- rock-salt HfC [Fm-3m], neutral C vacancy, 32-atom cell: PBE N(E) within ~0.4 eV of EF 0.183 states/eV per atom